Relaxed structures from a DFT study of W on Hf's site near the interface of amorphous HfO2 on monolayer WSe2

They can include metastable forms and reference structures, such as a clean host or a free molecule. Learned potentials proposed many of the starting structures, and made any amorphous part.

A periodic cell (H8Hf49O104Se32W17, charge -2), relaxed in HSE06+D3(BJ):
210
Lattice="13.1978 0 0 0 11.4296 0 0 0 20.1295" pbc="T T T"
Se 1.961 0.663 1.637
Se 5.268 0.69 1.611
Se 8.617 0.671 1.573
Se 11.907 0.674 1.619
Se 0.341 3.517 1.613
Se 3.603 3.495 1.626
Se 6.93 3.517 1.554
Se 10.276 3.514 1.578
Se 1.969 6.387 1.614
Se 5.241 6.379 1.579
Se 8.602 6.402 1.56
Se 11.91 6.382 1.591
Se 0.339 9.245 1.616
Se 3.592 9.27 1.616
Se 6.962 9.261 1.586
Se 10.265 9.255 1.597
W 8.597 2.584 3.21
W 3.607 5.416 3.245
W 6.941 5.431 3.188
W 10.248 5.43 3.216
W 5.276 8.313 3.204
W 8.602 8.3 3.226
W 6.955 11.166 3.225
W 1.973 2.561 3.291
W 5.292 2.594 3.251
W 11.889 2.573 3.27
W 0.328 5.427 3.262
W 1.982 8.289 3.273
W 11.891 8.28 3.256
W 0.332 11.137 3.293
W 3.628 11.15 3.274
W 10.248 11.155 3.254
Se 5.285 6.394 4.813
Se 8.582 6.376 4.845
Se 1.987 0.656 4.949
Se 5.311 0.686 4.898
Se 8.59 0.692 4.886
Se 11.877 0.673 4.935
Se 0.323 3.534 4.931
Se 3.637 3.525 4.92
Se 10.218 3.543 4.884
Se 6.964 3.553 4.862
Se 1.972 6.377 4.91
Se 11.869 6.374 4.911
Se 0.33 9.223 4.936
Se 3.654 9.235 4.912
Se 10.235 9.242 4.904
Se 6.937 9.25 4.866
H 5.729 6.665 6.999
H 8.484 7.047 7.293
O 5.593 3.241 7.42
H 2.712 5.468 7.451
H 0.34 0.289 7.651
O 11.091 2.64 7.677
O 3.479 6.001 7.687
O 0.976 2.049 7.798
O 6.1 6.308 7.811
O 0.077 10.797 7.789
O 8.391 7.752 7.941
O 2.821 9.335 8.191
O 8.05 1.128 8.34
O 0.034 5.089 8.319
O 4.065 0.855 8.466
Hf 6.009 1.582 8.504
Hf 12.754 3.244 8.608
O 0.992 7.662 8.565
Hf 5.052 4.657 8.705
O 10.656 6.313 8.937
O 11.896 8.536 8.912
O 6.103 10.888 8.945
Hf 9.924 1.865 9.001
Hf 2.397 1.842 9.141
O 3.199 3.736 9.094
Hf 2.935 7.464 9.099
Hf 0.528 9.584 9.229
Hf 9.965 8.194 9.314
O 4.914 8.39 9.329
Hf 4.071 10.363 9.345
O 9.908 11.183 9.342
Hf 6.785 7.524 9.432
O 8.898 3.554 9.585
Hf 12.709 6.602 9.55
O 8.036 9.185 9.847
O 5.843 3.06 9.891
W 7.875 11.248 9.891
O 2.047 11.378 9.939
O 6.47 5.628 10.095
O 11.575 1.552 10.179
O 0.897 2.894 10.239
O 11.661 4.014 10.322
O 4 5.899 10.268
Hf 9.936 5.156 10.542
O 1.601 6.219 10.606
O 2.286 9.003 10.597
O 8.828 7.012 10.665
O 12.82 10.69 10.937
Hf 2.46 4.345 10.994
O 8.786 1.225 11.104
O 3.243 2.168 11.145
Hf 7.482 2.96 11.056
O 13.139 8.081 11.14
O 10.483 9.061 11.202
Hf 10.736 11.257 11.231
O 11.437 6.26 11.37
O 4.423 10.72 11.359
O 6.329 7.852 11.561
O 7.085 10.537 11.726
Hf 12.599 2.724 11.753
Hf 5.325 5.98 11.833
Hf 1.397 11.046 11.879
Hf 8.497 8.974 11.959
O 8.975 4.186 12.08
Hf 1.738 7.745 12.112
Hf 4.403 1.199 12.386
O 6.378 1.781 12.364
O 0.929 4.245 12.375
O 6.477 4.371 12.391
O 3.856 4.61 12.411
O 3.772 7.8 12.596
Hf 5.297 9.334 12.622
O 0.694 1.319 12.723
O 11.23 1.351 12.654
Hf 11.712 7.739 12.65
O 9.409 10.704 13.019
O 2.879 0.181 13.248
O 1.313 9.486 13.17
Hf 7.646 0.425 13.257
O 11.813 3.739 13.352
O 0.471 7.042 13.54
O 9.781 8.144 13.557
O 7.177 8.97 13.693
O 5.571 11.253 13.695
O 8.577 2.203 13.816
O 11.992 9.486 13.821
Hf 7.887 4.207 13.859
O 3.753 2.41 14.009
O 5.325 6.247 13.998
Hf 0.061 5.042 14.093
O 8.049 6.197 14.062
O 11.467 6.231 14.131
Hf 10.563 2.381 14.222
Hf 1.906 1.546 14.45
Hf 4.314 4.317 14.409
O 2.75 5.557 14.593
O 4.881 8.956 14.667
Hf 10.316 9.958 14.821
O 0.733 3.137 14.857
O 6.284 3.836 15.044
Hf 6.682 7.507 14.996
O 9.626 4.251 15.139
Hf 9.793 6.503 15.132
Hf 0.403 9.374 15.142
O 10.423 0.595 15.224
Hf 3.565 7.28 15.173
O 7.667 11.375 15.231
O 1.248 11.262 15.462
Hf 5.618 10.712 15.622
O 2.213 8.639 15.742
O 10.243 8.302 16.035
O 11.516 2.602 16.116
O 13.157 5.168 16.125
O 11.974 10.21 16.215
O 5.251 7.044 16.34
O 7.978 6.917 16.401
O 2.315 2.081 16.491
O 4.259 3.979 16.542
O 6.066 1.144 16.723
O 13.14 7.895 16.687
O 6.647 9.37 16.693
O 8.14 2.858 16.92
Hf 0.248 3.235 16.892
O 4.022 11.087 16.863
Hf 6.201 3.366 17.043
O 3.01 6.576 17.031
Hf 11.417 0.588 17.107
Hf 8.271 0.782 17.053
O 10.163 5.836 17.108
O 9.584 10.643 17.125
Hf 10.113 3.736 17.249
Hf 1.939 0.166 17.42
O 0.091 1.197 17.612
Hf 12.435 6.181 17.827
Hf 1.765 7.988 17.787
Hf 10.679 8.99 17.883
O 9.978 1.679 17.99
O 6.498 5.126 17.995
Hf 3.22 3.123 18.085
O 11.918 4.152 18.142
Hf 4.765 6.438 18.157
Hf 8.177 6.418 18.257
O 1.422 9.93 18.27
O 1.431 3.771 18.372
Hf 5.067 0.519 18.477
O 7.3 0.042 18.64
Hf 7.011 9.405 18.625
O 5.229 2.595 18.678
O 8.838 8.386 18.671
O 3.11 1.146 18.82
O 0.842 6.62 18.85
O 11.63 10.629 18.803
O 9.016 4.589 18.942
O 6.458 7.453 18.908
O 11.369 7.491 18.872
O 3.667 8.038 18.922
H 12.559 10.483 19.024
O 3.643 4.976 19.142
H 2.73 5.303 19.229
H 4.144 8.869 19.166
O 5.223 10.101 19.237
H 8.462 4.006 19.467

A periodic cell (H16Hf99O208Se64W33, charge +2), relaxed in HSE06+D3(BJ):
420
Lattice="13.1978 11.4296 0 -13.1978 11.4296 0 0 0 20.1295" pbc="T T T"
Se -4.573 6.42 1.546
Se -4.552 12.123 1.545
Se -6.236 14.977 1.538
Se -4.572 17.861 1.548
Se -2.891 3.536 1.569
Se 0.371 3.543 1.595
Se 3.633 3.523 1.613
Se -1.257 6.403 1.578
Se 2.008 6.418 1.616
Se 5.273 6.416 1.578
Se -9.571 9.3 1.618
Se -6.218 9.285 1.568
Se -2.901 9.275 1.574
Se 0.378 9.269 1.603
Se 3.631 9.311 1.631
Se 6.986 9.302 1.592
Se 10.298 9.283 1.586
Se -11.2 12.112 1.625
Se -7.899 12.146 1.601
Se -1.253 12.124 1.592
Se 2.009 12.111 1.635
Se 5.302 12.149 1.637
Se 8.64 12.121 1.572
Se 11.935 12.122 1.6
Se 3.641 14.948 1.632
Se -2.891 14.969 1.552
Se 0.375 14.971 1.592
Se 6.954 14.968 1.569
Se -1.257 17.834 1.581
Se 2.01 17.84 1.618
Se 5.269 17.827 1.584
Se 0.374 20.698 1.604
W 0.357 5.449 3.248
W 3.645 5.442 3.238
W -6.226 5.461 3.192
W -2.921 5.454 3.203
W -7.89 8.336 3.201
W -4.568 8.325 3.202
W -1.275 8.304 3.237
W 5.311 8.343 3.214
W 8.633 8.33 3.215
W -6.207 11.193 3.208
W -2.92 11.179 3.225
W 6.991 11.196 3.245
W 10.28 11.178 3.246
W -4.564 14.034 3.184
W -1.28 14.027 3.243
W 8.637 14.033 3.208
W -7.874 14.053 3.234
W -6.227 16.889 3.178
W -2.922 16.88 3.196
W 0.354 16.875 3.247
W -1.275 19.736 3.244
W -1.276 2.595 3.252
W 1.999 2.585 3.271
W 2.015 8.321 3.272
W -12.835 11.161 3.277
W -9.536 11.181 3.271
W 0.363 11.162 3.278
W 3.661 11.183 3.298
W 1.994 14.014 3.278
W 5.32 14.052 3.268
W 3.644 16.872 3.252
W 2.013 19.751 3.265
Se -4.577 6.413 4.836
Se 5.325 6.417 4.818
Se -6.223 9.278 4.849
Se -6.187 15.003 4.833
Se -4.58 17.831 4.83
Se 5.327 17.856 4.829
Se 3.657 3.545 4.894
Se -2.936 3.569 4.874
Se 0.352 3.558 4.914
Se -1.299 6.402 4.892
Se 2 6.399 4.893
Se 0.354 9.249 4.92
Se -9.51 9.264 4.897
Se -2.933 9.269 4.877
Se 3.684 9.257 4.92
Se 6.978 9.271 4.872
Se 10.271 9.263 4.894
Se -11.184 12.113 4.932
Se -4.568 12.147 4.862
Se -1.297 12.128 4.906
Se 2.001 12.116 4.945
Se 8.639 12.149 4.892
Se 11.912 12.127 4.917
Se -7.836 12.152 4.892
Se 5.357 12.153 4.93
Se -2.946 14.991 4.864
Se 0.341 14.986 4.915
Se 3.64 14.978 4.909
Se 7.016 15.01 4.855
Se -1.304 17.826 4.89
Se 1.987 17.835 4.89
Se 0.359 20.681 4.922
H 2.91 17.096 6.942
H 2.903 5.705 7.028
H 5.81 6.536 7.018
H -7.297 6.629 7.058
H -4.7 7.061 7.32
O -7.775 14.815 7.272
O 5.384 14.834 7.254
H -4.797 18.494 7.27
H 0.359 0.321 7.529
H 0.324 11.757 7.538
O 3.503 17.417 7.629
O 3.494 5.982 7.735
O 0.106 10.828 7.703
O 0.098 22.273 7.73
O 0.954 2.11 7.766
O -2.201 2.533 7.822
O 0.933 13.499 7.803
O -2.212 13.988 7.809
O 6.11 6.215 7.878
O -7.064 6.288 7.931
O -9.966 9.273 7.91
O -4.782 7.712 8.025
O 8.286 7.726 7.961
Hf -7.206 13.112 8.071
Hf 5.87 13.158 8.088
O 2.813 9.33 8.156
O -9.142 12.374 8.248
O 4.047 12.29 8.33
O -5.193 12.726 8.419
O -0.076 5.048 8.545
O 1.017 7.664 8.545
O 7.85 12.725 8.509
O -0.12 16.504 8.473
O 1.008 19.226 8.48
Hf -0.486 3.194 8.61
Hf -0.512 14.616 8.622
Hf 4.998 4.632 8.743
Hf 4.91 16.136 8.701
O 9.284 10.668 8.803
Hf 2.98 19.013 8.893
O -1.35 20.142 8.881
O -1.277 8.609 8.961
O -7.145 11.136 8.964
O 6.104 11.058 9.039
Hf -10.781 13.269 9.043
O -2.568 17.899 8.951
O -2.499 6.327 9.092
Hf 2.963 7.463 9.09
Hf 0.656 9.647 9.108
Hf 2.377 13.271 9.111
Hf -9.082 10.429 9.228
Hf 9.826 13.394 9.229
O 3.167 15.155 9.213
Hf -3.301 19.806 9.2
Hf 0.482 21.129 9.225
O 3.212 3.705 9.267
O 4.973 8.461 9.308
Hf 4.013 10.375 9.318
Hf -3.284 13.42 9.298
Hf -3.193 8.204 9.367
O -8.065 8.521 9.433
Hf 6.763 7.393 9.46
Hf -6.355 7.474 9.517
Hf -0.523 18.184 9.466
Hf -0.449 6.709 9.601
O -11.092 11.317 9.634
O -4.401 15.158 9.577
W 7.814 11.059 9.75
O -3.308 11.156 9.692
O -7.338 14.278 9.697
O 5.741 14.335 9.677
O 8.757 15.109 9.683
O 2.068 11.313 9.751
O -5.067 9.145 9.917
O 7.875 9.117 9.88
Hf -5.36 11.194 9.888
O 4.055 6.005 10.224
O 11.104 12.192 10.156
O -1.448 12.785 10.208
O 0.867 14.361 10.245
O -6.729 16.845 10.197
O 6.378 16.847 10.207
O 3.954 17.504 10.155
O 0.819 2.86 10.253
O -1.855 15.121 10.348
O -1.859 3.387 10.378
O 2.353 20.438 10.365
Hf -3.269 16.639 10.509
Hf -3.21 5.126 10.647
O 1.627 6.263 10.609
O 2.318 8.997 10.576
O 1.467 17.706 10.589
O -4.417 18.484 10.655
O -4.375 6.946 10.76
O -0.115 10.595 10.929
O 8.534 12.349 10.885
Hf 2.253 15.909 10.947
Hf 2.357 4.437 10.995
O -4.769 12.859 11.032
Hf -5.855 14.727 11.023
Hf 7.136 14.985 10.988
O -0.03 22.229 10.999
O 10.31 9.199 11.084
O -10.119 13.193 11.128
O 3.152 13.219 11.112
O -0.105 19.643 11.079
O -0.084 8.01 11.233
O -2.712 8.926 11.28
Hf -2.006 11.124 11.296
O -1.624 17.61 11.287
O -8.953 10.731 11.357
O 4.325 10.666 11.367
O -1.584 5.983 11.453
O -6.79 7.781 11.644
O 6.364 7.771 11.592
O 7.176 10.456 11.603
O -6.116 10.471 11.703
Hf 11.264 11.013 11.676
Hf -11.33 11.289 11.733
Hf 1.743 11.092 11.835
Hf -0.555 14.108 11.814
Hf -0.466 2.754 11.927
Hf 5.232 6.013 11.916
Hf 5.084 17.546 11.89
Hf 1.736 19.287 11.95
O -4.427 4.375 12.108
Hf -4.757 8.732 12.13
Hf 8.464 8.654 12.055
O 6.418 13.329 12.132
O -4.353 15.844 12.061
Hf 1.737 7.808 12.155
O -6.837 13.297 12.274
O 3.665 16.123 12.35
O 0.89 4.271 12.408
O 3.755 4.63 12.382
Hf 4.464 12.67 12.428
O 0.87 15.668 12.397
O 3.789 19.246 12.397
O 3.821 7.776 12.519
Hf -8.729 12.702 12.455
O -6.874 15.819 12.545
Hf 5.299 9.289 12.615
Hf -7.931 9.372 12.591
O 6.24 15.937 12.561
Hf -1.411 19.049 12.648
O 0.847 1.355 12.726
Hf -1.51 7.643 12.705
O -1.922 12.678 12.656
O 0.786 12.693 12.695
O 11.387 12.752 12.793
O -3.827 10.611 12.924
O 9.432 10.677 13.012
O 1.494 21.087 12.979
O 1.407 9.543 13.133
Hf 7.71 11.904 13.092
Hf -5.513 11.91 13.163
O -1.405 3.786 13.388
O 3.017 11.592 13.385
O -10.177 11.666 13.414
O -1.334 15.104 13.402
O 0.527 18.581 13.445
O -3.352 19.376 13.39
O -1.267 21.063 13.47
O 0.474 7.098 13.62
O -3.487 8.051 13.609
O -7.587 11.281 13.597
O 5.69 11.276 13.558
O -6.1 8.936 13.745
O 7.216 8.894 13.686
O -1.222 9.423 13.736
O -4.593 13.66 13.714
O 8.612 13.66 13.684
O 3.742 13.903 13.937
Hf -5.306 15.63 13.921
Hf 7.826 15.625 13.931
O -9.385 13.939 13.994
O 5.328 6.313 14.06
O -1.599 17.613 14.138
O 5.082 17.735 14.074
Hf 0.029 5.109 14.18
O -5.304 6.184 14.193
O -1.774 6.233 14.23
Hf -2.619 13.791 14.23
Hf 0.198 16.485 14.218
O -5.142 17.624 14.187
Hf -2.653 2.462 14.299
Hf 4.227 15.795 14.423
Hf 4.384 4.385 14.466
Hf 1.918 12.951 14.483
Hf -11.209 13.09 14.5
O 2.795 5.607 14.621
O -8.507 9.017 14.6
O 4.894 9.003 14.629
O 2.539 16.992 14.603
Hf 0.492 21.132 14.749
Hf -2.88 9.938 14.838
O 0.704 3.174 14.86
Hf 10.286 10.083 14.859
O 0.759 14.579 14.899
O 6.189 15.229 15.018
O -3.603 4.255 15.101
Hf -6.68 7.553 15.101
Hf 0.43 9.333 15.108
O -5.568 11.423 15.143
O 7.711 11.363 15.094
O -6.871 15.327 15.132
O -3.581 15.59 15.075
Hf -3.316 17.865 15.134
Hf -3.521 6.484 15.221
Hf 6.784 7.538 15.164
O -2.802 11.991 15.171
Hf 3.625 7.3 15.26
O 10.214 12.144 15.319
Hf 3.319 18.726 15.259
O -11.84 11.358 15.424
Hf 5.662 10.747 15.545
O 1.271 11.241 15.453
Hf -7.64 10.775 15.57
O 1.736 19.946 15.741
O 2.27 8.678 15.754
O -1.114 21.865 15.828
O -2.912 19.758 15.896
O -2.904 8.253 16.07
O -1.173 10.223 16.079
O -1.677 13.976 16.1
O -1.699 2.629 16.152
O -0.022 5.19 16.163
O -0.034 16.617 16.281
O -8.172 7.142 16.389
O 5.331 7.07 16.418
O 2.302 2.141 16.518
O -5.328 7.065 16.464
O 2.341 13.495 16.482
O 4.207 15.456 16.516
O -5.038 18.357 16.548
O 4.282 3.993 16.555
O -6.68 9.396 16.637
O 6.688 9.376 16.608
O 6.1 12.587 16.618
O 0.056 7.885 16.697
O -7.161 12.546 16.709
O -9.233 11.109 16.838
O 4.073 11.088 16.81
O 8.142 14.272 16.828
Hf 0.241 3.242 16.92
Hf 8.337 12.207 16.909
O -5.067 14.231 16.922
O -2.755 17.05 16.873
O 9.733 10.549 17.012
O -3.638 10.556 16.971
Hf -4.959 12.151 17.01
Hf 0.227 14.63 16.951
Hf 6.189 14.79 17.011
O 3.096 6.609 17.087
Hf -1.763 11.947 17.062
Hf 11.429 11.988 17.128
Hf -6.964 14.869 17.138
O 2.781 18.063 17.073
O -3.328 5.773 17.165
Hf -3.113 15.051 17.24
O -0.608 19.377 17.324
Hf -3.109 3.722 17.375
Hf 1.961 11.578 17.414
Hf -11.246 11.611 17.451
O 0.094 1.206 17.601
O 0.096 12.572 17.588
Hf 1.858 8.047 17.82
Hf -2.45 20.25 17.846
Hf -0.622 6.238 17.883
O -3.242 12.987 17.933
O 6.405 16.582 17.918
Hf 1.459 19.395 17.904
Hf -2.719 8.924 17.967
O 9.977 13.067 18.004
Hf 3.223 3.176 18.118
O -1.302 4.219 18.148
Hf 3.213 14.54 18.085
O -6.653 16.575 18.091
Hf -0.968 17.411 18.07
O -1.324 15.37 18.243
Hf 4.606 17.908 18.202
Hf -5.144 6.353 18.289
Hf 4.871 6.463 18.257
O 1.478 9.95 18.328
O 1.344 21.385 18.285
O 1.421 3.831 18.373
Hf 5.094 11.963 18.41
O 1.412 15.123 18.426
O 7.349 11.482 18.496
Hf -8.145 11.965 18.466
Hf -4.795 18.006 18.464
Hf -6.337 9.37 18.616
Hf 7.007 9.455 18.596
O 11.775 10.464 18.627
O -5.922 11.404 18.601
O 5.237 14.031 18.625
O 8.841 8.63 18.717
O -1.64 10.545 18.73
O -7.972 14.029 18.694
O -1.863 7.429 18.817
O -4.491 8.355 18.75
O -10.102 12.608 18.816
O 3.143 12.566 18.789
H -0.465 21.758 18.773
O 0.93 6.695 18.915
O -6.895 7.435 18.918
O -4.119 16.023 18.884
O -2.584 18.456 18.853
O -4.315 4.497 19
O 6.574 7.488 18.969
O 3.754 8.082 18.954
H -0.734 10.386 19.027
O 0.687 17.985 19.026
O 3.448 19.463 18.958
O 3.574 16.394 19.146
O 3.676 5.009 19.163
H -9.294 8.865 19.213
H 4.196 8.922 19.226
O -8.077 10.109 19.207
O 5.247 10.176 19.25
H 2.778 5.371 19.267
H 2.653 16.673 19.3
H -4.721 15.484 19.405
H 8.389 15.358 19.598
